Computed values

[r²SCAN] tetragonal La-4310: critical shear strain γc at peak stress = 18 %, ideal shear strength on the (001) plane along the a axis = 13.0 GPa
[r²SCAN] trigonal Mg3Hf5B8 (P-3m1, No. 164): critical shear strain γc at peak stress = 4 %, ideal shear strength on the (001) plane along the a axis = 2.1 GPa
[r²SCAN] rhombohedral Ti3CdC2 (R-3m, No. 166): critical shear strain γc at peak stress = 6 %, ideal shear strength on the (001) plane along the a axis = 2.4 GPa